First-principles data

According to spin-polarized r2SCAN+rVV10 on geometries relaxed without spin, a shorted capacitor of polar (Pca21) Hf0.5Zr0.5O2 (001) on Ti-ended TiN(111) and under Ta(110) (8 cation planes thick, ordered alloy, rock-salt TiN and bcc Ta strained to fit the film, abrupt single-domain model, polarization counted from cubic fluorite, at the top electrode) (remark: the same calculation in r2SCAN+rVV10 missed its lab check; includes any change in the interface's bonding) has an electron barrier with polarization pointing away from the electrode minus that with it pointing toward the electrode of -0.67 eV. According to TASK on r2SCAN+rVV10 geometries, a shorted capacitor of polar (Pca21) Hf0.5Zr0.5O2 (111) between Ru(0001) electrodes (6 cation planes thick, ordered alloy, hcp Ru strained to fit the film, abrupt single-domain model, polarization counted from cubic fluorite, with Zr in place of all the outermost cations at its top interface, at the top electrode) (remark: the same calculation in r2SCAN+rVV10 missed its lab check; includes any change in the interface's bonding) has an electron barrier with polarization pointing away from the electrode minus that with it pointing toward the electrode of -0.29 eV. At the RPBE on r2SCAN+rVV10 geometries level, (0001)-oriented wurtzite Al₀.₆₇Sc₀.₃₃N between shorted (111)-oriented platinum electrodes (8 cation planes thick, ordered alloy with zigzag chains of the rarer cation, fcc Pt strained to fit the film, abrupt single-domain model, with Ti in place of the metal of the electrode's first plane at its top interface, at the bottom electrode) (remark: the same calculation in r2SCAN+rVV10 missed its lab check; an electrode reconstructed; includes any change in the interface's bonding) shows an electron barrier with polarization pointing away from the electrode minus that with it pointing toward the electrode of -0.55 eV. According to TASK on r2SCAN+rVV10 geometries, the short-circuited CoSi₂/o-Hf₀.₅Zr₀.₅O₂/CoSi₂ heterostructure (polar Pca2_1 phase, Si-terminated electrodes, all layers (001)-oriented) (8 cation planes thick, ordered alloy, fluorite-type CoSi2 strained to fit the film, abrupt single-domain model, polarization counted from cubic fluorite, with 1 O removed for each outermost cation at its top interface, at the bottom electrode) (remark: the same calculation in r2SCAN+rVV10 missed its lab check; the electrode is strained by up to 5.1%; electrons in the film probably pin an interface's barrier; includes any change in the interface's bonding) has an electron barrier with polarization pointing away from the electrode minus that with it pointing toward the electrode of -0.37 eV. According to TASK on r2SCAN+rVV10 geometries, a shorted capacitor of polar (Pca21) ZrO2 (001) between N-ended WN(0001) electrodes (8 cation planes thick, NiAs-type WN strained to fit the film, abrupt single-domain model, polarization counted from cubic fluorite) (remark: the same calculation in r2SCAN+rVV10 missed its lab check; the electrode is strained by up to 6.8%; an electrode reconstructed; includes any change in the interface's bonding) has an electron barrier with polarization pointing away from the electrode minus that with it pointing toward the electrode of -2.26 eV. According to RPBE on r2SCAN+rVV10 geometries, a shorted metal-ferroelectric-metal structure of Pca2_1 ZrO₂(111) with Ru(0001) as top and bottom electrodes (6 cation planes thick, hcp Ru strained to fit the film, abrupt single-domain model, polarization counted from cubic fluorite, with 1/2 O removed and 1/2 N added for each outermost cation at its top interface, at the top electrode) (remark: the same calculation in r2SCAN+rVV10 missed its lab check; includes any change in the interface's bonding) has an electron barrier with polarization pointing away from the electrode minus that with it pointing toward the electrode of 0.07 eV. According to spin-polarized r2SCAN+rVV10 on geometries relaxed without spin, the TiN/o-Hf₀.₅Zr₀.₅O₂/TiN stack in short circuit ((001)-oriented Pca2_1 film, N-terminated (111) electrodes) (8 cation planes thick, ordered alloy, rock-salt TiN strained to fit the film, abrupt single-domain model, polarization counted from cubic fluorite, with 1 O added for each outermost cation at its top interface, at the bottom electrode) (remark: the same calculation in r2SCAN+rVV10 missed its lab check; an electrode reconstructed; sensitive to spin; includes any change in the interface's bonding) has an electron barrier with polarization pointing away from the electrode minus that with it pointing toward the electrode of -2.25 eV. According to PBEsol with a finer k-mesh on r2SCAN+rVV10 geometries, a shorted metal-ferroelectric-metal structure of Pca2_1 Hf₀.₅Zr₀.₅O₂(001) with Mo(110) as top and bottom electrodes (8 cation planes thick, ordered alloy, bcc Mo strained to fit the film, abrupt single-domain model, polarization counted from cubic fluorite, with Pt in place of the metal of the electrode's first plane at its top interface, at the bottom electrode) (remark: the same calculation in r2SCAN+rVV10 missed its lab check; an electrode reconstructed; includes any change in the interface's bonding) has an electron barrier with polarization pointing away from the electrode minus that with it pointing toward the electrode of 0.30 eV. According to PBEsol on r2SCAN+rVV10 geometries, a shorted capacitor of wurtzite Al0.67Sc0.33N (0001) on Pt(111) and under Ti(0001) (8 cation planes thick, ordered alloy with zigzag chains of the rarer cation, fcc Pt and hcp Ti strained to fit the film, single domain, at the bottom electrode) (remark: the same calculation in r2SCAN+rVV10 missed its lab check; an electrode reconstructed; an interface reacted; includes any change in the interface's bonding) has an electron barrier with polarization pointing away from the electrode minus that with it pointing toward the electrode of -0.75 eV. At the LDA on r2SCAN+rVV10 geometries level, a shorted metal-ferroelectric-metal structure of Pca2_1 Hf₀.₅Zr₀.₅O₂(001) with W(110) as top and bottom electrodes (8 cation planes thick, ordered alloy, bcc W strained to fit the film, abrupt single-domain model, polarization counted from cubic fluorite, with 1/2 N added for each outermost cation at its top interface, at the bottom electrode) (remark: the same calculation in r2SCAN+rVV10 missed its lab check; includes any change in the interface's bonding) shows an electron barrier with polarization pointing away from the electrode minus that with it pointing toward the electrode of -0.45 eV. At the PBEsol with a finer k-mesh on r2SCAN+rVV10 geometries level, a shorted capacitor of polar (Pca21) ZrO2 (001) between Ti-ended TiN(111) electrodes (10 cation planes thick, rock-salt TiN strained to fit the film, abrupt single-domain model, polarization counted from cubic fluorite) (remark: the same calculation in r2SCAN+rVV10 missed its lab check; a band edge is near the Fermi level in r2SCAN+rVV10, so carriers may spill into the film; electrons in the film probably pin an interface's barrier; includes any change in the interface's bonding) shows an electron barrier with polarization pointing away from the electrode minus that with it pointing toward the electrode of 0.56 eV. According to r2SCAN+rVV10, a shorted capacitor of wurtzite Al0.67Sc0.33N (0001) on Mo(110) and under W(110) (8 cation planes thick, ordered alloy with zigzag chains of the rarer cation, bcc Mo and bcc W strained to fit the film, abrupt single-domain model, at the bottom electrode) (remark: this method missed its lab check; includes any change in the interface's bonding) has an electron barrier with polarization pointing away from the electrode minus that with it pointing toward the electrode of -0.32 eV and an effective screening length of the electrodes of -0.013 Å. According to RPBE on r2SCAN+rVV10 geometries, a shorted capacitor of tetragonal (P4mm) PbZr0.5Ti0.5O3 (001) between TiC(001) electrodes (16 cation planes thick, ending in (Zr,Ti)O2 below and PbO above, ordered alloy, rock-salt TiC strained to fit the film, abrupt single-domain model, at the bottom electrode) (remark: the same calculation in r2SCAN+rVV10 missed its lab check; the electrode is strained by up to 7.7%; carriers spilled into the film in r2SCAN+rVV10, so barriers and fields reflect a pinned band edge, not the interface; includes any change in the interface's bonding) has an electron barrier with polarization pointing away from the electrode minus that with it pointing toward the electrode of 0.94 eV. According to LDA on r2SCAN+rVV10 geometries, a tetragonal PbTiO₃(001) thin film (space group P4mm) with iridium (001) top and bottom electrodes shorted together (16 cation planes thick, ending in TiO2 below and PbO above, fcc Ir strained to fit the film, abrupt single-domain model, at the top electrode) (remark: the same calculation in r2SCAN+rVV10 missed its lab check; carriers spilled into the film in r2SCAN+rVV10, so barriers and fields reflect a pinned band edge, not the interface; includes any change in the interface's bonding) has an electron barrier with polarization pointing away from the electrode minus that with it pointing toward the electrode of -0.18 eV. At the RPBE on r2SCAN+rVV10 geometries level, a shorted capacitor of polar (Pca21) Hf0.5Zr0.5O2 (001) between O-ended RuO2(100) electrodes (8 cation planes thick, ordered alloy, rutile RuO2 strained to fit the film, abrupt single-domain model, polarization counted from cubic fluorite, with 1 O removed for each outermost cation at its top interface, at the bottom electrode) (remark: the same calculation in r2SCAN+rVV10 missed its lab check; an electrode reconstructed; sensitive to spin; includes any change in the interface's bonding) shows an electron barrier with polarization pointing away from the electrode minus that with it pointing toward the electrode of 1.59 eV. According to RPBE on r2SCAN+rVV10 geometries, a shorted capacitor of polar (Pca21) ZrO2 (001) between Mo(110) electrodes (8 cation planes thick, bcc Mo strained to fit the film, abrupt single-domain model, polarization counted from cubic fluorite, with 1/2 O removed and 1/2 F added for each outermost cation at its top interface, at the bottom electrode) (remark: the same calculation in r2SCAN+rVV10 missed its lab check; includes any change in the interface's bonding) has an electron barrier with polarization pointing away from the electrode minus that with it pointing toward the electrode of 0.02 eV.